First-principles data

r2SCAN with HSE06 band edges predicts that a H_i center in FePtSb2Ti2 (#122) (at the defect's most favorable μ limit) has a formation energy E_f of the defect with charge +1 for a Fermi level at the top of the valence band of 0.48 eV and a formation energy E_f of the defect with charge -1 for a Fermi level at the top of the valence band of 2.93 eV.